compound	case	functional	remark	standard reduction potential vs. SHE [V]
aqueous half-reaction [WOF2(OH)(H2O)2] + e⁻ ⇌ [WF2(OH)3(H2O)]⁻	-	r2SCAN-D4/SMD//B3LYP-D4 with no outer waters and a literature proton hydration energy	the same calculation in ωB97M-V/SMD missed its lab check; the method's mean absolute error on like measurements is 0.26 V	-1.32
aqueous half-reaction [SbF4(OH)2]⁻ + 2 H⁺ + 2 e⁻ ⇌ [SbF4(H2O)]⁻ + H2O	-	ωB97M-V/SMD//B3LYP-D4 with 12 explicit outer waters	the method's mean absolute error on like measurements is 0.19 V	0.60
reduction of neutral [WF5(OH)] to its monoanion [WF5(OH)]⁻ in water	-	r2SCAN-D4/SMD//B3LYP-D4 with no outer waters and a literature proton hydration energy	the same calculation in ωB97M-V/SMD missed its lab check; the method's mean absolute error on like measurements is 0.26 V	0.07
aqueous redox couple [Ni(NH3)4(H2O)2]³⁺/[Ni(NH3)4(H2O)2]²⁺, written as [Ni(NH3)4(H2O)2]³⁺ + e⁻ ⇌ [Ni(NH3)4(H2O)2]²⁺	-	ωB97M-V/SMD//B3LYP-D4 with no outer waters and a literature proton hydration energy	this method missed its lab check; the method's mean absolute error on like measurements is 0.49 V	2.16
aqueous half-reaction [WO2Cl2(H2O)2] + e⁻ ⇌ [WOCl2(OH)2(H2O)]⁻	-	LC-ωPBE-D3(BJ)/SMD//B3LYP-D4 with no outer waters and a literature proton hydration energy	the same calculation in ωB97M-V/SMD missed its lab check; the method's mean absolute error on like measurements is 0.44 V	0.09
aqueous [Cu(C8H4O4)(H2O)5]/[Cu(C8H4O4)(H2O)2]⁻ couple with release of 3 H2O	ligand, in any protonation state: phthalate	ωB97M-V/SMD//B3LYP-D4 with no outer waters and a literature proton hydration energy	this method missed its lab check; the method's mean absolute error on like measurements is 0.49 V	0.37
the aqueous half-reaction [VOCl2(OH)(H2O)]⁻ + H2O + H⁺ + e⁻ ⇌ [VCl2(OH)2(H2O)2]⁻	-	r2SCAN-D4/SMD//B3LYP-D4 with no outer waters	the same calculation in ωB97M-V/SMD missed its lab check; the method's mean absolute error on like measurements is 0.26 V	-0.24
aqueous half-reaction [Cu(NH3)(H2O)5]³⁺ + e⁻ ⇌ [Cu(NH3)(H2O)4]²⁺ + H2O	-	LC-ωPBE-D3(BJ)/SMD//B3LYP-D4 with no outer waters and a literature proton hydration energy	the same calculation in ωB97M-V/SMD missed its lab check; the method's mean absolute error on like measurements is 0.44 V	3.39
aqueous redox pair [WO2F(OH)(H2O)2] / [WOF(OH)3]⁻ + H2O	-	r2SCAN-D4/SMD//B3LYP-D4 with 12 explicit outer waters	the method's mean absolute error on like measurements is 0.30 V	-0.91
aqueous half-reaction [TeOF2(OH)3]⁻ + 2 H⁺ + 2 e⁻ ⇌ [TeF2(OH)3]⁻ + H2O	-	PBE0-D3(BJ)/SMD//B3LYP-D4 with no outer waters	the same calculation in ωB97M-V/SMD missed its lab check; the method's mean absolute error on like measurements is 0.38 V	1.07
redox couple [VOF(OH)(H2O)3] + H⁺ + e⁻ ⇌ [VF(OH)2(H2O)3] (aq)	-	ωB97M-V/C-PCM//B3LYP-D4 with no outer waters	the same calculation in ωB97M-V/SMD missed its lab check	0.57
aqueous half-reaction [WO3F(OH)]²⁻ + H2O + H⁺ + e⁻ ⇌ [WOF(OH)4]²⁻	-	ωB97M-V/SMD//B3LYP-D4 with 12 explicit outer waters	the method's mean absolute error on like measurements is 0.19 V	-0.41
2H⁺/2e⁻ reduction of [Sn(C6H5O7)(OH)2(H2O)]⁻ to [Sn(C6H5O7)(H2O)]⁻ and 2 H2O in water	ligand, in any protonation state: citrate	LC-ωPBE-D3(BJ)/SMD//B3LYP-D4 with no outer waters	the same calculation in ωB97M-V/SMD missed its lab check; the method's mean absolute error on like measurements is 0.44 V	0.17
[WOF4(H2O)]⁻ + e⁻ ⇌ [WF4(OH)2]²⁻ (aq)	-	ωB97M-V/C-PCM//B3LYP-D4 with no outer waters and a literature proton hydration energy	the same calculation in ωB97M-V/SMD missed its lab check	-1.26
aqueous half-reaction [VO2F2(OH)]²⁻ + H⁺ + e⁻ ⇌ [VOF2(OH)2]²⁻	-	PBE0-D3(BJ)/SMD//B3LYP-D4 with 12 explicit outer waters	the method's mean absolute error on like measurements is 0.19 V	0.90
the aqueous half-reaction [Cu(C2H4NO2)(H2O)3]⁺ + e⁻ ⇌ [Cu(C2H4NO2)(H2O)] + 2 H2O	ligand, in any protonation state: acetohydroxamate	ωB97M-V/SMD//B3LYP-D4 with 12 explicit outer waters	the method's mean absolute error on like measurements is 0.19 V	0.00